Simulation summary

Hf₂MoCd (P4/mmm, tetragonal) by DFT (PBEsol) (remark: without LO-TO splitting) -> top zone-centre optical mode 197 cm-1
C₄H₄I₂ZnN₂ (C2/c, monoclinic) by r2SCAN+D3(BJ) -> electron effective mass m* 1.53 m_e
CaAgSn₂ (P4/nmm, tetragonal) by DFT (PBEsol) -> K0 51 GPa
Ca₃Zn (Cmcm, orthorhombic) by DFT (PBEsol) -> mean atomic volume 32.7 Å³ per atom
ScZr₃Co₈ (R3m, rhombohedral) by DFT (PBEsol) -> E_form -0.37 eV/atom
KRb3Li4Te4 (Amm2) by HSE06 hybrid DFT -> configurational energy (I4mm ordering taken as zero) -0.039 meV/atom
TeSe (P6₃/mmc, hexagonal) by DFT (PBEsol) -> density of states within about 0.2 eV of the Fermi energy 0.542 states/eV per atom, ⟨vF⟩ 7.266 10⁵ m/s, ΔE (vs. P1 phase) 152.0 meV/atom
LaNiSnSi (Cmcm), +1.8% shear strain between [100] and [010] by r2SCAN meta-GGA -> calculated E_gap 0.00 eV
naldrettite (Pd₂Sb) by r2SCAN meta-GGA -> mean atomic volume 17.6 Å³ per atom
RbTiBr3 (P63/mmc), -1.6% biaxial strain in the (11-20) plane by HSE06 hybrid DFT (remark: doubtful: the k-mesh, or the interpolation on it, may be too coarse) -> largest on-site spin moment 0.758 Bohr magnetons
FeIr₆Cu (P4/mmm, tetragonal) by HSE06 hybrid DFT -> calculated E_gap 0.00 eV
ordered PbSe₀.₅S₀.₅ (P4/mmm, tetragonal), (001) in-plane biaxial strain of +0.75% by r2SCAN meta-GGA -> lattice parameter a 4.333 Å, c-axis lattice parameter 6.067 Å, density 7.658 g cm⁻³, mean nearest-neighbour distance 3.034 Å, minimum first-shell distance around S 3.034 Å, longest S–X distance (X = first-shell neighbor) 3.064 Å
Ca₂MgSe₃ (Immm, orthorhombic) by WC -> harmonic mean of the directional hole effective masses 0.406 m_e
C7H5NTe5 (P-1) by HSE06+D3(BJ) (remark: doubtful: the cells may differ in a second way, such as a distortion that only some of them made, so their differences needn't come from the stated change) -> electron effective mass m* 1.14 m_e
BaSnS3 (Cmcm) by PET-MAD-S 1.6 (machine-learned potential) -> E_form -1.29 eV/atom
LaY3Ag2 (P4/mmm), +3.6% uniaxial strain along [110] by WC -> density of states within about 0.2 eV of the Fermi energy 1.181 states/eV per atom
Mg₂CuAl (P6₃/mmc, hexagonal) by AM05 -> density of states within about 0.2 eV of the Fermi energy 0.311 states/eV per atom
Hf₃Zr₃CoBi₂ (P-62m, hexagonal), (0001) in-plane biaxial strain of -0.5% by r2SCAN meta-GGA -> out-of-plane strain normal to (0001) 0.485 %
MgCdHg2Te4 (P4mm) by PET-MAD-S 1.6 (machine-learned potential) -> Hill-averaged shear modulus GH 22.05 GPa, Young's modulus E in the Hill approximation 57.38 GPa, second-order elastic constant C11 85.58 GPa, second-order elastic constant C12 40.56 GPa, second-order elastic constant C13 29.68 GPa, second-order elastic constant C33 67.82 GPa
MgCd3Se2Te2 (P3m1) by r2SCANh -> calculated E_gap 1.49 eV
Sr₂CuP₂O₈ (C2/m, monoclinic) by PBEsol+DMFT -> largest persistent d-electron local moment in the paramagnet 0.857 Bohr magnetons, instantaneous d-shell moment (maximum over sites) 0.937 Bohr magnetons
ScSbSe₃ (P2₁/m, monoclinic), (001) in-plane biaxial strain of +0.8% by rVV10 -> electron effective mass m* 0.64 m_e
InAl4P4As (Imm2) by GFN1-xTB (tight binding) -> mean atomic volume 22.5 Å³ per atom
Rb2CuAuCl2Br4 (I4/mmm), at 1.5 GPa by HSE06 hybrid DFT -> mean atomic volume 29.1 Å³ per atom